Computed values

* interstitial O in amorphous In-Zn oxide (In:Zn = 2:1), at a site where it rests at charge 0 as a peroxide ion, with O bonded to In at 2.26 Å, In at 2.31 Å, In at 2.34 Å, and O bonded to In at 2.22 Å, In at 2.33 Å, Zn at 2.47 Å: r2SCAN (remark: a learned potential made the glass; not checked against measurements, and a related check on crystals missed; a single hole may be bound too weakly; one site in one model) transition level ε(0/-1) measured down from the CBM 0.35 eV, transition level ε(-1/-2) measured down from the CBM 0.63 eV, transition level ε(0/-1) measured from the VBM 0.59 eV, transition level ε(-1/-2) measured from the VBM 0.32 eV
* bare Cu2O(111), ligand transfer O* + SO2Cl2 → O-SO2Cl* + Cl*, which hands Cl to a top Cu atom (originally bonded to 1 O), 1.24 nm² cell: rev-vdW-DF2//r2SCAN+rVV10 (remark: not checked against measurements) energy of the product relative to the separated reactants -2.41 eV
* a-InGaZnO$_4$ model prepared by cooling at 3 K/ps, O atom (bonded to 2 In and 1 Ga; 2.63 Å from the defect) at interstitial H (charge -1; as H on metal; nearest metals Zn at 1.6 Å, In at 1.8 Å, In at 3.4 Å, In at 3.4 Å and Zn at 3.4 Å): LAK on r2SCAN geometries (remark: such values missed their lab check; a learned potential made the glass; usually not the lowest form at this charge; includes a lasting rearrangement of the glass) ¹⁷O quadrupole coupling constant (C_Q) 4.45 MHz
* gas-phase reaction NiCl2(OH2) → NiCl2 + H2O: r2SCAN-D4//PBE0-D3(BJ) (remark: this method missed its lab check) BDE_298 74.2 kJ/mol